Q: What does r²SCAN+rVV10 give for CsKPbBr4 (space group I4mm)?
A: The V/N is 42.0 A^3/atom.